Simulation summary

According to rev-vdW-DF2, Zn(C2H5)2 adsorbed on Mo(110) precovered with 10.7 O per nm² (1.12 nm² cell) (remark: an adsorbed state may be short-lived; the layer has a lower arrangement that the search missed) has a shortest bond from adsorbate Zn to surface Mo of 2.75 Å, a shortest bond from adsorbate C to surface Mo of 2.41 Å, a shortest bond from adsorbate H to surface Mo of 2.06 Å, a longest Zn-C bond length within the adsorbate of 2.13 Å, a C-C bond length within the adsorbate of 1.52 Å and a C-H bond length within the adsorbate of 1.15 Å.